First-principles data

HSE06 predicts that a Si dangling bond with three N back-bonds plus an added Br atom near the interface between SiO₂ and Si₃N₄ (in the amorphous Si₃N₄, 6.8 Å away from interface 1) (remark: one site in one model; shallow levels aren't counted; a lower structure may be missing; the passivant doesn't stay bonded at the defect; the defect moves or rebonds away from this site; a nearby site is lower; a lower state of another sort isn't counted; its rebonding leaves an atom further out short of a bond) has an equilibrium charge state for EF = E_VBM of a-Si₃N₄ of 2 e and a stable charge state at the CBM of amorphous Si₃N₄ of 0.00 e.